Compound, Case, Functional, Remark, Core-level Hf 4f7/2 binding-energy shift (relative to the substrate's own line) [eV], Initial-state part of the Hf 4f7/2 shift (relative to the substrate's own line) [eV], Final-state (screening) part of the Hf 4f7/2 shift (relative to the substrate's own line) [eV]
bare monoclinic HfO2(001), "surface Hf atom (bonded to 4 O, and to 2 F of the adsorbate; 0.8 Å below the adsorbate-free surface's top heavy atom) beside reacted BF3 (split into BF2 (on Hf and O) and F (on Hf)), coverage 0.95 per nm²", r2SCAN ΔSCF on r2SCAN+rVV10 geometries, "its lab check passed, but had no case like this; the surface is metastable, as it has a lower form; other products may be lower; less sure for a transition metal in a compound", 0.28, -0.09, 0.37